Computed values

Formula  Symmetry  Case  Theory  Result  experiment
Sc5BN6  #156  -  PET-MAD-S 1.6 (machine-learned potential)  lowest optical phonon at the zone centre (negative if imaginary) -325.2 cm⁻¹  -
Re2FeCu  Pmm2  -  MACE-MPA-0 (machine-learned potential)  lowest optical phonon at the zone centre (negative if imaginary) 61.50 cm⁻¹  -
1T-HfS2  #164  -1% biaxial strain in the (0001) plane  PET-MAD-S 1.6+D3(BJ) (machine-learned potential)  lowest optical phonon at the zone centre (negative if imaginary) 171.4 cm⁻¹  -
AlY2N3  #164  at 3 GPa  SevenNet-l3i5 (machine-learned potential)  lowest optical phonon at the zone centre (negative if imaginary) 118.6 cm⁻¹  -
cubic K2SiF6  Fm-3m  +3% biaxial strain in the (001) plane, other dimensions held  r²SCAN  lowest optical phonon at the zone centre (negative if imaginary) 34.65 cm⁻¹; mean electronic relative permittivity 1.817; long-wavelength refractive index (mean over directions) 1.348; birefringence (extraordinary less ordinary index) -0.002  unstrained K2SiF6 (hieratite, Fm-3m): refractive index = 1.34 (at 589 nm)
TiTa5C6  #65  -  MACE-MPA-0 (machine-learned potential)  lowest optical phonon at the zone centre (negative if imaginary) 120.1 cm⁻¹  -
ScNi2  Fd-3m  -  GGA-PBEsol  lowest optical phonon at the zone centre (negative if imaginary) 112.4 cm⁻¹  -
InTlSSe  #123  -  GGA-PBE  lowest optical phonon at the zone centre (negative if imaginary) -42.62 cm⁻¹  -
RuCoPtNi  Pmmm  -  SevenNet-l3i5 (machine-learned potential)  lowest optical phonon at the zone centre (negative if imaginary) 48.11 cm⁻¹  -
PtH4  #109  -2% biaxial strain in the (001) plane  GGA-PBEsol  lowest optical phonon at the zone centre (negative if imaginary) 123.2 cm⁻¹  -
SnCdAgIr  #4  -  PET-OMAD-S (machine-learned potential)  lowest optical phonon at the zone centre (negative if imaginary) 29.53 cm⁻¹  -
In3Ca2As3  #99  -  PET-OMat-S (machine-learned potential)  lowest optical phonon at the zone centre (negative if imaginary) 40.86 cm⁻¹  -